Calculated properties

## hexagonal BN(0001) grown on rhombohedral IrF3(0001)
r²SCAN+rVV10 results
ideal work of separation: 0.564 J/m²
shortest interatomic distance across the interface: 2.23 Å
interface dipole potential: -2.11 eV

## cubic CaF2(111) grown on hexagonal LaBr3(10-10)
r²SCAN+rVV10 results
ideal work of separation: 0.135 J/m²
shortest interatomic distance across the interface: 2.92 Å
interface dipole potential: 0.0968 eV

## monoclinic Y2GeO5(10-1) grown on orthorhombic P(010), fit 2
r²SCAN+rVV10 results
ideal work of separation: 0.378 J/m²
shortest interatomic distance across the interface: 2.84 Å
interface dipole potential: 0.496 eV

## orthorhombic BaZnF4(110) grown on tetragonal SnO2(101)
r²SCAN+rVV10 results
ideal work of separation: 1.44 J/m²
shortest interatomic distance across the interface: 1.91 Å
interface dipole potential: -0.768 eV

## P63/mmc V2AlC(0001) on P-31m Ta2N(0001)
r²SCAN+rVV10 results
ideal work of separation: 5.67 J/m²
shortest interatomic distance across the interface: 2.54 Å
Φ(V2AlC) − Φ(Ta2N): -0.0689 eV

## monoclinic As2Se3(010) grown on ferroelectric orthorhombic HfO2(110)
r²SCAN+rVV10 results
ideal work of separation: 0.510 J/m²
shortest interatomic distance across the interface: 2.57 Å
interface dipole potential: -0.186 eV

## tetragonal Ta2Ni(211) grown on fcc Pd(100)
r²SCAN+rVV10 results
ideal work of separation: 5.72 J/m²
shortest interatomic distance across the interface: 2.51 Å
Φ(Ta2Ni) − Φ(Pd): -0.896 eV

## trigonal Ta2C(0001) grown on α-W(110)
r²SCAN+rVV10 results
ideal work of separation: 5.92 J/m²
shortest interatomic distance across the interface: 2.64 Å
Φ(Ta2C) − Φ(W): 0.0706 eV

## α-W(110) grown on chalcopyrite AgGaTe2(101), fit 2
r²SCAN+rVV10 results
remark: this method failed a lab check: work of separation
ideal work of separation: 2.41 J/m²

## Im-3m V(110) on R-3m Bi(0001), fit 2
r²SCAN+rVV10 results
ideal work of separation: 1.56 J/m²
shortest interatomic distance across the interface: 2.70 Å
Φ(V) − Φ(Bi): 0.863 eV

## Fm-3m ThN(111) on Pmmn Cu3Sn(100)
r²SCAN+rVV10 results
ideal work of separation: 2.72 J/m²
shortest interatomic distance across the interface: 2.93 Å
Φ(ThN) − Φ(Cu3Sn): -1.06 eV

## tetragonal Nb5Te4(100) grown on rhombohedral MgB9N(10-11)
r²SCAN+rVV10 results
remark: this method failed a lab check: work of separation
ideal work of separation: 1.90 J/m²